First-principles data

1. reaction Ni(NH2)(g) + e⁻ → Ni⁺(g) + NH2(g) + 2e⁻: ωB97M-V//ωB97X-D3(BJ) (remark: not checked against measurements; the double hybrid and the other functionals disagree) thermochemical threshold at 0 K 10.34 eV
2. gas-phase dissociative ionization e⁻ + VO(OMe) → VO⁺ + OCH3 + 2 e⁻: PBE0-D3(BJ)//ωB97X-D3(BJ) (remark: not checked against measurements) thermochemical threshold at 0 K 11.17 eV